crystal, case, theory, remark, result
P2O5-SiO2 glass with an atomic ratio Si:P of 8:1 (model composition Si32P4O74), "reaction Si-O + H2 → Si-H + H-O of one molecule with one Si-O bond, post-reaction structure for a 1.62 Å scissile bond chosen as representative, where the attacked silicon had 4 O ligands and the leaving oxygen bound 2 Si at 137° to the bond", r²SCAN+rVV10, the glass is a bond-switching model, Si–O distance for the scissile bond (attacked to departing atom) 3.23 angstrom; distance between the attacked Si and the attacking H of the molecule 1.44 angstrom; H–H separation between the attacking and transferring atoms of the molecule 2.53 angstrom; O···H distance (leaving atom to transferred atom) 0.99 angstrom
carbon-doped oxide (SiCOH) with one CH3 per Si (amorphous Si22C22O33H66 model), "reaction Si-O + HCl → Si-Cl + H-O of one molecule with one Si-O bond, at one 1.64 Å bond picked for a low transition state, with the attacked Si bonded to O at 1.62, O at 1.64, O at 1.65 and C at 1.84 Å, and the leaving O to 2 Si at an angle of 127° to the bond, in the product", r²SCAN+rVV10, the glass is a bond-switching model, Si–O distance for the scissile bond (attacked to departing atom) 3.51 angstrom; separation between the Si under attack and the incoming molecule's Cl 2.09 angstrom; distance between the Cl of the molecule and the transferred H 2.36 angstrom; O···H distance (leaving atom to transferred atom) 0.97 angstrom